DFT results

| crystal | space group | case | theory | cubic-to-harmonic force ratio in percent at classical thermal displacements | percentage share of four-phonon interactions in the scattering of heat-conducting phonons | 100 × κC/(κP + κC) |
|---|---|---|---|---|---|---|
| Ga2SiO4F2 | Pnma | at 600 K | r²SCAN | 19 | 7 | 13 |
| Sr3B2S6 | C2/c | at 600 K | r²SCAN | 24 | 14 | 31 |